DFT results

Al₆NiTi (C2/m)
functional: LDA
atomic volume: 14.2 Å^3/atom

Cd3Hg2S3Te2 (I-4m2), +2.4% uniaxial strain along [001], other dimensions held
functional: HSE06
average nearest-neighbor distance: 2.654 Å
shortest Te–neighbor distance in the first coordination shell: 2.819 Å
largest Te–ligand distance in the first coordination shell: 2.824 Å

Al₈AuPd₇ (Cm)
functional: r²SCAN
atomic volume: 15.5 Å^3/atom

CH3SiNO (Pnma)
functional: r2SCAN+D3(BJ)
computed bandgap energy: 6.25 eV

stannite Cu2HgSiTe4 (I-42m), +1% uniaxial strain along [100]
functional: TASK
computed lowest direct bandgap: 0.595 eV

RuLa₅Se₄ (I4/m)
functional: PBEsol+DMFT
maximum dynamically screened moment of a d shell in the paramagnetic state: 0.075 Bohr magnetons
highest instantaneous on-site magnetic moment of the d electrons: 1.480 Bohr magnetons
quasiparticle mass renormalization: 1.012

C14H14N4O6 (P-1), at 3 GPa
functional: HSE06+D3(BJ)
computed bandgap energy: 3.44 eV

Zn₅HgSTe₃Se₂ (Pm)
functional: PET-OMat-S (machine-learned potential)
incompressibility: 47 GPa

1T-VTe₂, (0001)-plane biaxial strain: -1.5%
functional: LDA
remark: doubtful
E_strained − E_unstrained: 4.768 meV/atom
average in-plane normal stress (+ tensile, − compressive): -2.120 GPa

Al₂In₂BP₅ (Cm)
functional: HSE06
atomic volume: 20.2 Å^3/atom

Al₃B₃N₅Sb (Cm), pressure: 2.5 GPa
functional: r2SCAN+D3(BJ)
computed bandgap energy: 0.00 eV

Mn₂₃C₆ (Fm-3m), pressure: 1.5 GPa
functional: BEEF-vdW
remark: doubtful
computed bandgap energy: 0.00 eV